r2SCAN+rVV10 predicts that single Sr atom on suspended single-layer 1T-HfS$_{2}$ with one V_S in the top face (remark: this method missed its lab check; the path didn't fully converge) has an energy at the top of the pass-through barrier, relative to the atom far from the sheet of -0.06 eV, an energy relative to bulk Sr at the transition state for passing through of 1.91 eV and a saddle-point energy for permeation through the sheet, relative to an adatom on the pristine sheet of 3.61 eV.
HSE06+rVV10 on r2SCAN+rVV10 geometries gives Cs adatom on a free-standing GaSe monolayer containing a single top-layer Se vacancy (remark: the same calculation in r2SCAN+rVV10 missed its lab check; may not be converged) an energy at the top of the pass-through barrier, relative to the atom far from the sheet of 2.36 eV and a saddle-point energy for permeation through the sheet, relative to an adatom on the pristine sheet of 3.62 eV.
RPBE-D3(0) on r2SCAN+rVV10 geometries predicts that atomic Se (one atom) on free-standing graphene with a single-ring hexavacancy lined by 6 O atoms in place of its rim carbons (remark: r2SCAN+rVV10 missed the one such barrier measured; partly strain, at r2SCAN+rVV10's lattice constant) has a ΔE from the free atom to the saddle point for through-sheet diffusion of 0.44 eV.
RPBE on r2SCAN+rVV10 geometries gives one Mn atom on free-standing graphene with a six-atom hole (one ring) whose 6 rim atoms each carry one H (remark: the same calculation in r2SCAN+rVV10 missed its lab check; the highest hop lies on one face, not in the crossing) an energy at the top of the pass-through barrier, relative to the atom far from the sheet of 1.18 eV and a saddle-point energy for permeation through the sheet, relative to an adatom on the pristine sheet of 0.94 eV.
rev-vdW-DF2 on r2SCAN+rVV10 geometries predicts that single Pb atom on unsupported graphene with a six-carbon hole (one ring) functionalized with F, one per rim atom on all 6 rim atoms (remark: the same calculation in r2SCAN+rVV10 missed its lab check) has an energy at the top of the pass-through barrier, relative to the atom far from the sheet of 0.09 eV and a saddle-point energy for permeation through the sheet, relative to an adatom on the pristine sheet of 0.56 eV.
RPBE on r2SCAN+rVV10 geometries gives one Ni atom on free-standing monolayer h-BN with a four-atom hole (one N and its three neighbours) whose 6 rim atoms each carry one H (remark: the same calculation in r2SCAN+rVV10 missed its lab check) an energy at the top of the pass-through barrier, relative to the atom far from the sheet of -0.02 eV and a saddle-point energy for permeation through the sheet, relative to an adatom on the pristine sheet of 0.41 eV.
rev-vdW-DF2 on r2SCAN+rVV10 geometries predicts that single Re atom on freestanding 1H-MoTe$_{2}$ monolayer with an Te divacancy formed by removing the top and bottom Te atoms of one column (remark: the same calculation in r2SCAN+rVV10 missed its lab check; the path didn't fully converge; may not be converged) has an energy at the top of the pass-through barrier, relative to the atom far from the sheet of -5.47 eV and a saddle-point energy for permeation through the sheet, relative to an adatom on the pristine sheet of -3.94 eV.
HSE06-D3(BJ) on r2SCAN+rVV10 geometries gives one S atom on freestanding graphene with a single-ring hole passivated by 6 F atoms, one on each rim atom (remark: r2SCAN+rVV10 missed the one such barrier measured; partly strain, at r2SCAN+rVV10's lattice constant) a ΔE from the free atom to the saddle point for through-sheet diffusion of 1.07 eV and a saddle-point energy for passage through the sheet, relative to the pristine-sheet adatom of 1.61 eV.
r2SCAN+rVV10 gives one scandium atom on an unsupported 1T-PtSe$_{2}$ monolayer with two selenium vacancies, one on each side, at the closest possible distance (remark: this method missed its lab check; may not be converged) an energy at the top of the pass-through barrier, relative to the atom far from the sheet of -6.25 eV, an energy relative to bulk Sc at the transition state for passing through of -2.05 eV and a saddle-point energy for permeation through the sheet, relative to an adatom on the pristine sheet of -1.79 eV.
RPBE-D3(0) on r2SCAN+rVV10 geometries predicts that one Cl atom on free-standing graphene with a divacancy whose 4 rim atoms are replaced by O (remark: r2SCAN+rVV10 missed the one such barrier measured; bonds of the sheet break open; partly strain, at r2SCAN+rVV10's lattice constant) has a ΔE from the free atom to the saddle point for through-sheet diffusion of 0.63 eV, an energy of the penetration transition state referenced to ½ Cl$_{2}$ of 1.93 eV and a saddle-point energy for passage through the sheet, relative to the pristine-sheet adatom of 1.62 eV.
rev-vdW-DF2 on r2SCAN+rVV10 geometries gives one P atom on a free-standing trigonal prismatic (1H) WS$_{2}$ monolayer with one top-plane S atom removed (remark: r2SCAN+rVV10 missed the one such barrier measured; bonds of the sheet break open; new bonds form within the sheet; a lower path may be missing; partly strain, at r2SCAN+rVV10's lattice constant) a ΔE from the free atom to the saddle point for through-sheet diffusion of 1.95 eV and a saddle-point energy for passage through the sheet, relative to the pristine-sheet adatom of 2.71 eV.
rev-vdW-DF2 on r2SCAN+rVV10 geometries predicts that one P atom on free-standing pristine monolayer 1H-WSe2 (remark: r2SCAN+rVV10 missed the one such barrier measured; bonds of the sheet break open; partly strain, at r2SCAN+rVV10's lattice constant) has a ΔE from the free atom to the saddle point for through-sheet diffusion of 1.35 eV.
HSE06+rVV10 on r2SCAN+rVV10 geometries gives single Re atom on free-standing monolayer 1H-WSe$_{2}$ with one Se of the top layer substituted by O (remark: the same calculation in r2SCAN+rVV10 missed its lab check) an energy at the top of the pass-through barrier, relative to the atom far from the sheet of -1.22 eV and a saddle-point energy for permeation through the sheet, relative to an adatom on the pristine sheet of -0.66 eV.
RPBE-D3(0) on r2SCAN+rVV10 geometries predicts that one F atom on free-standing graphene with a trivacancy (remark: r2SCAN+rVV10 missed the one such barrier measured; partly strain, at r2SCAN+rVV10's lattice constant) has a ΔE from the free atom to the saddle point for through-sheet diffusion of -4.53 eV, an energy of the penetration transition state referenced to ½ F$_{2}$ of -3.56 eV and a saddle-point energy for passage through the sheet, relative to the pristine-sheet adatom of -3.00 eV.
RPBE-D3(0) on r2SCAN+rVV10 geometries predicts that one fluorine atom on suspended defect-free monolayer 1H-MoS$_{2}$ (remark: r2SCAN+rVV10 missed the one such barrier measured; bonds of the sheet break open; partly strain, at r2SCAN+rVV10's lattice constant) has a ΔE from the free atom to the saddle point for through-sheet diffusion of 2.08 eV and an energy of the penetration transition state referenced to ½ F$_{2}$ of 3.06 eV.
RPBE on r2SCAN+rVV10 geometries predicts that one Fe adatom on free-standing graphene with a H-saturated four-atom hole (one C and its three neighbours removed), one H per each of 6 edge atoms (remark: the same calculation in r2SCAN+rVV10 missed its lab check) has an energy at the top of the pass-through barrier, relative to the atom far from the sheet of -0.73 eV and a saddle-point energy for permeation through the sheet, relative to an adatom on the pristine sheet of -0.75 eV.